DFT results

the gas-phase EI fragmentation CrOCl + e⁻ → [CrO]⁺ + Cl + 2e⁻ was studied in PBE0-D3(BJ)//ωB97X-D3(BJ) (remark: not checked against measurements), where its thermochemical threshold energy at 0 K equals 12.48 eV.
the gas-phase dissociative ionization e⁻ + AlMe(NHtBu) → AlMe⁺ + NHtBu + 2 e⁻ was studied in B2GP-PLYP-D3(BJ)//ωB97X-D3(BJ) (remark: not checked against measurements), where its thermochemical threshold energy at 0 K equals 10.43 eV.
Within r2SCAN-D4//ωB97X-D3(BJ), the gas-phase dissociative ionization e⁻ + Ir(C5Me5)(C2H4) → Ir(C5Me5)⁺ + C2H4 + 2 e⁻ (remark: not checked against measurements) is found to have a thermochemical threshold energy at 0 K of 8.71 eV.
Within CCSD(T)//ωB97X-D3(BJ), the gas-phase dissociative electron attachment e⁻ + TiMeF3 → TiF3⁻ + CH3 (remark: not checked against measurements; spin-contaminated) is found to have a thermochemical threshold energy at 0 K of 1.53 eV.
Within B2GP-PLYP-D3(BJ)//ωB97X-D3(BJ), dissociative electron attachment to gas-phase IrOF yielding IrO⁻ + F (remark: not checked against measurements) is found to have a thermochemical threshold energy at 0 K of 3.33 eV.
Within B2GP-PLYP-D3(BJ)//ωB97X-D3(BJ), e + BCl(OH)₂ → OH + BCl(OH)+ + 2e (dissociative ionization, gas phase) (remark: not checked against measurements) is found to have a thermochemical threshold energy at 0 K of 13.25 eV.
the gas-phase ion-pair formation e⁻ + SiCpF2 → SiF2⁻ + Cp⁺ + e⁻ was studied in CCSD(T)//ωB97X-D3(BJ) (remark: not checked against measurements), where its thermochemical threshold energy at 0 K equals 9.16 eV.
Within ωB97M-V//ωB97X-D3(BJ), NH₂⁻ formation from GaCl(NH₂) by gas-phase DEA with loss of neutral GaCl (remark: not checked against measurements) is found to have a thermochemical threshold energy at 0 K of 0.62 eV.
Within CCSD(T)//ωB97X-D3(BJ), dissociative electron attachment to gas-phase NiO(OH) yielding Ni(OH)⁻ + O (remark: not checked against measurements; a ground state's spin is unsure) is found to have a thermochemical threshold energy at 0 K of 2.84 eV.
Within PBE0-D3(BJ)//ωB97X-D3(BJ), the gas-phase dissociative ionization e⁻ + HfI(NMe2) → Hf(NMe2)⁺ + I + 2 e⁻ (remark: not checked against measurements) is found to have a thermochemical threshold energy at 0 K of 9.62 eV.
Within ωB97M-V//ωB97X-D3(BJ), the CO⁺ + Rh(CO)₃ + 2e⁻ fragmentation channel of gas-phase Rh(CO)₄ under electron impact (remark: not checked against measurements) is found to have a thermochemical threshold energy at 0 K of 15.04 eV.
Within PBE0-D3(BJ)//ωB97X-D3(BJ), the gas-phase ion-pair formation e⁻ + MoCpCl(CO)2 → MoCl(CO)2⁺ + Cp⁻ + e⁻ (remark: not checked against measurements; a ground state's spin is unsure) is found to have a thermochemical threshold energy at 0 K of 10.10 eV.
Within ωB97M-V//ωB97X-D3(BJ), the gas-phase EI fragmentation ClF₄ + e⁻ → [ClF₃]⁺ + F + 2e⁻ (remark: not checked against measurements) is found to have a thermochemical threshold energy at 0 K of 12.90 eV.
the gas-phase dissociative ionization e⁻ + SeMe(SH) → Se(SH) + CH3⁺ + 2 e⁻ was studied in r2SCAN-D4//ωB97X-D3(BJ) (remark: not checked against measurements), where its thermochemical threshold energy at 0 K equals 12.29 eV.
the gas-phase dissociative electron attachment e⁻ + Ta(NtBu)(NMe2)3 → Ta(NtBu)(NMe2)2⁻ + NMe2 was studied in B2GP-PLYP-D3(BJ)//ωB97X-D3(BJ) (remark: not checked against measurements), where its thermochemical threshold energy at 0 K equals 3.58 eV.
the gas-phase dissociative electron attachment e⁻ + PhEt → C8H9⁻ (SMILES C[CH]c1ccccc1) + H (parent molecule: ethylbenzene) was studied in PBE0-D3(BJ)//ωB97X-D3(BJ) (remark: not checked against measurements), where its thermochemical threshold energy at 0 K equals 2.82 eV.
Within B2GP-PLYP-D3(BJ)//ωB97X-D3(BJ), the gas-phase ion-pair formation e⁻ + Et2S2 → CH3CHSSCH2CH3⁺ + H⁻ + e⁻ (parent molecule: diethyl disulfide) (remark: not checked against measurements) is found to have a thermochemical threshold energy at 0 K of 9.79 eV.
the gas-phase dissociative ionization e⁻ + C2F3Br → C2F3⁺ + Br + 2 e⁻ (parent molecule: bromotrifluoroethylene) was studied in ωB97M-V//ωB97X-D3(BJ) (remark: a ground state's spin is unsure), where its thermochemical threshold energy at 0 K equals 13.35 eV.
Within B2GP-PLYP-D3(BJ)//ωB97X-D3(BJ), the gas-phase dissociative ionization e⁻ + Ga(OMe)3 → Ga(OMe)2⁺ + OCH3 + 2 e⁻ (remark: not checked against measurements) is found to have a thermochemical threshold energy at 0 K of 11.06 eV.
Within B2GP-PLYP-D3(BJ)//ωB97X-D3(BJ), the gas-phase dissociative ionization e⁻ + Cl2 → Cl⁺ + Cl + 2 e⁻ (parent molecule: chlorine) (remark: this method's mean absolute error is over its lab check's limit) is found to have a thermochemical threshold energy at 0 K of 15.16 eV.
the gas-phase dissociative electron attachment e⁻ + HfMeCl → HfMe⁻ + Cl was studied in ωB97M-V//ωB97X-D3(BJ) (remark: not checked against measurements), where its thermochemical threshold energy at 0 K equals 5.20 eV.
Within r2SCAN-D4//ωB97X-D3(BJ), the gas-phase dissociative ionization e⁻ + CF3Br → CF2Br⁺ + F + 2 e⁻ is found to have a thermochemical threshold energy at 0 K of 13.48 eV.
the gas-phase EI fragmentation pathway MoClBr₂ + e⁻ → MoBr₂ + Cl⁺ + 2e⁻ was studied in ωB97M-V//ωB97X-D3(BJ) (remark: not checked against measurements), where its thermochemical threshold energy at 0 K equals 16.87 eV.
dissociative electron attachment to gas-phase GaOBr yielding GaO⁻ + Br was studied in CCSD(T)//ωB97X-D3(BJ) (remark: not checked against measurements), where its thermochemical threshold energy at 0 K equals 0.55 eV.